| compound | case | theory | zero point energy (ZPE) [eV] |
|---|---|---|---|
| gaseous VPhCl3 | name: trichloro(phenyl)vanadium | ωB97X-D3(BJ) | 2.596 |
| gaseous Ga(OH)(Me-amd)2 | name: bis(N,N'-dimethylacetamidinato)(hydroxo)gallium | ωB97X-D3(BJ) | 7.547 |
| gaseous AsH(NEt2)2⁺ | doublet, cation of: bis(diethylamino)arsine | ωB97X-D3(BJ) | 7.862 |
| gaseous LaH(NEtMe)2⁻ | doublet, anion of: bis(ethylmethylamido)hydridolanthanum | ωB97X-D3(BJ) | 6.035 |